Relaxed structures from a DFT study of the aqueous cleavage of the In-O bond of In(OH)2(H2O)-OSi(OH)3 (a cluster model of a silicate of In) by H2O2 (keeping its O-O bond); 3 further explicit waters

They can include metastable forms and fragments. Learned potentials proposed many of the starting structures.

The reactants' complex (15 H, 1 In, 12 O and 1 Si atoms, singlet), relaxed in B3LYP-D4 in a continuum of water:
29
pbc="F F F"
O 1.979 1.203 2.537
Si 1.705 0.528 1.054
O 2.683 -0.786 0.932
O 2.196 1.64 -0.041
O 0.154 0.109 0.868
In -1.194 0.24 -0.721
O -1.298 1.952 -1.858
O -2.725 1.288 0.66
O 0.248 -0.774 -2.168
O -0.716 -2.177 1.963
O -0.841 -3.001 0.783
O 0.47 3.591 -0.702
O 1.418 -2.634 -0.654
O -2.324 -1.495 -0.723
H 1.749 0.679 3.318
H 2.345 -1.51 0.354
H 1.58 2.394 -0.246
H -0.977 1.774 -2.755
H -2.511 2.223 0.82
H 0.922 -0.167 -2.515
H 0.747 -1.505 -1.704
H -0.329 -1.325 1.605
H -2.785 0.883 1.542
H -0.234 3.033 -1.143
H 0.035 3.994 0.065
H 1.792 -3.455 -1.007
H 0.624 -2.89 -0.112
H -1.506 -2.485 0.208
H -3.207 -1.327 -0.36

The products' complex (15 H, 1 In, 12 O and 1 Si atoms, singlet), relaxed in B3LYP-D4 in a continuum of water:
29
pbc="F F F"
O -0.676 1.935 0.829
Si -1.68 1.593 -0.39
O -2.145 2.913 -1.245
O -1.04 0.619 -1.529
O -2.99 0.895 0.35
In 1.708 -1.033 0.44
O 2.799 -0.598 -1.528
O 1.713 0.994 0.922
O 0.45 -1.366 2.321
O -0.71 -2.672 -0.364
O 0.104 -1.573 -0.839
O 1.346 1.242 -2.791
O -2.127 -1.384 1.615
O 3.146 -2.405 0.94
H 0.282 1.579 0.84
H -2.5 3.677 -0.766
H -0.681 -0.291 -1.247
H 2.313 0.122 -2.029
H 1.612 2.143 -2.55
H 0.649 -0.703 3.003
H -0.529 -1.303 2.151
H -1.301 -2.246 0.304
H 2.281 1.472 0.299
H -3.78 0.73 -0.187
H 3.701 -0.267 -1.388
H -2.556 -0.572 1.254
H -2.793 -1.84 2.151
H 0.459 1.118 -2.375
H 2.943 -2.78 1.811

An intermediate (15 H, 1 In, 12 O and 1 Si atoms, singlet), relaxed in B3LYP-D4 in a continuum of water:
29
pbc="F F F"
O 3.671 1.691 0.298
Si 2.617 0.455 -0.002
O 2.948 -0.769 1.051
O 3.018 0.038 -1.544
O 1.064 0.867 0.124
In -0.537 -0.461 0.677
O -2.483 -1.639 0.989
O 0.583 -1.572 2.05
O -1.396 0.954 2.222
O -0.705 1.316 -1.736
O -1.623 0.535 -0.91
O -2.997 2.258 0.561
O 0.702 -0.684 -2.928
O -0.041 -2.125 -0.81
H 3.755 1.982 1.218
H 2.138 -1.137 1.51
H 2.275 -0.257 -2.116
H -2.692 -2.228 0.244
H -2.529 1.686 -0.116
H -1.868 0.512 2.947
H -2.064 1.541 1.759
H 0.564 -0.895 -3.864
H 0.448 -1.23 2.947
H 0.091 1.395 -1.133
H -3.264 -1.069 1.096
H 0.248 -1.727 -1.678
H 0.111 0.083 -2.712
H -2.727 3.169 0.369
H 0.692 -2.688 -0.513

An intermediate (15 H, 1 In, 12 O and 1 Si atoms, singlet), relaxed in B3LYP-D4 in a continuum of water:
29
pbc="F F F"
O -2.664 -1.06 0.57
Si -1.46 -2.038 1.07
O -2.022 -2.772 2.412
O -0.975 -3.125 -0.04
O -0.114 -1.096 1.35
In 0.735 0.155 -0.465
O 0.811 1.803 0.838
O 1.57 1.363 -2.203
O 2.88 -0.397 0.091
O -1.67 1.992 -0.109
O -1.363 0.772 -0.854
O -0.826 1.803 -3.273
O 0.191 0.75 3.172
O 0.491 -1.591 -1.58
H -2.318 -0.324 -0.02
H -1.522 -3.511 2.79
H -0.369 -2.695 -0.724
H 1.511 2.429 0.598
H 2.149 0.843 -2.783
H 3.019 -1.351 0.219
H 3.178 0.024 0.916
H -0.804 2.177 0.345
H 0.773 1.618 -2.755
H 0.474 1.315 2.397
H -1.179 1.435 -2.415
H -0.63 1.148 3.499
H -1.121 2.725 -3.303
H -0.094 -0.473 2.145
H 1.349 -1.919 -1.889

An intermediate (15 H, 1 In, 12 O and 1 Si atoms, singlet), relaxed in B3LYP-D4 in a continuum of water:
29
pbc="F F F"
O 2.957 0.446 0.251
Si 1.667 1.168 -0.498
O 2.074 2.764 -0.554
O 1.46 0.609 -2.026
O 0.379 0.853 0.404
In -1.022 -0.749 0.215
O -2.659 -1.948 0.593
O 0.562 -2.402 0.147
O -0.95 -0.513 -1.91
O -1.673 2.334 0.92
O -2.447 1.191 0.496
O -2.737 1.439 -2.097
O 2.1 -1.392 2.109
O -0.591 -0.858 2.477
H 3.842 0.513 -0.136
H 1.546 3.343 -1.124
H 0.587 0.128 -2.14
H -3.137 -2.101 -0.236
H 1.033 -2.441 -0.701
H -2.055 0.708 -2.186
H -1.155 -1.339 -2.373
H -0.744 1.973 0.775
H 1.249 -2.209 0.839
H -2.664 1.409 -0.469
H -2.32 2.231 -2.469
H 2.777 -1.816 2.657
H 2.562 -0.718 1.555
H -1.023 -1.612 2.909
H 0.381 -1.013 2.57

The products' complex (15 H, 1 In, 12 O and 1 Si atoms, singlet), relaxed in B3LYP-D4 in a continuum of water:
29
pbc="F F F"
O -2.695 -2.924 2.613
Si -1.763 -1.81 1.857
O -1.003 -2.638 0.685
O -2.658 -0.562 1.344
O -0.653 -1.143 2.906
In 0.575 1.067 -0.385
O 0.824 0.904 1.877
O 0.236 1.539 -2.604
O 2.656 0.858 -0.537
O 1.851 -1.66 -0.779
O 0.496 -1.116 -0.78
O 0.842 3.352 -0.166
O -0.234 -0.978 -3.331
O -1.467 1.273 -0.019
H -3.238 -2.643 3.364
H -0.388 -2.083 0.098
H -2.202 0.169 0.796
H 0.303 0.166 2.291
H 1.014 1.933 -3.031
H 1.668 3.603 0.28
H 2.972 1.248 -1.365
H 2.394 -0.822 -0.734
H 0.083 0.66 -3.057
H 1.749 0.747 2.127
H 0.131 3.767 0.352
H 0.044 -1.178 -2.39
H -0.027 -1.747 3.336
H 0.425 -1.408 -3.896
H -1.939 1.426 -0.851

The reactants' complex (15 H, 1 In, 12 O and 1 Si atoms, singlet), relaxed in B3LYP-D4 in a continuum of water:
29
pbc="F F F"
O 1.864 1.929 2.705
Si 1.696 1.153 1.255
O 2.946 0.079 1.179
O 1.851 2.34 0.133
O 0.285 0.388 1.081
In -0.987 0.344 -0.647
O -0.264 2.159 -1.422
O -2.68 1.334 0.577
O 0.567 -0.689 -1.959
O -0.107 -1.876 2.336
O -0.119 -2.767 1.195
O -2.538 0.453 -2.394
O 2.053 -2.106 -0.247
O -1.798 -1.557 -0.305
H 2.033 1.38 3.485
H 2.752 -0.738 0.662
H 1.076 2.385 -0.508
H -0.907 2.869 -1.273
H -3.142 2.045 0.101
H 1.126 -0.05 -2.43
H 1.188 -1.243 -1.406
H 0.077 -0.979 1.907
H -2.345 1.747 1.391
H -2.764 -0.417 -2.763
H -2.228 0.984 -3.146
H 2.577 -2.873 -0.523
H 1.306 -2.457 0.312
H -0.849 -2.353 0.597
H -2.67 -1.482 0.109
